DFT results

crystal	space group	functional	remark	result
Ra₄Ir₂O₉	P3̄m1, #164	r²SCAN	the magnetic order is undecided	net magnetization 0.27 Bohr magnetons per atom
Mg3MoN4	Pmn21	r²SCAN	-	shear modulus 60 GPa; modulus of elasticity 155 GPa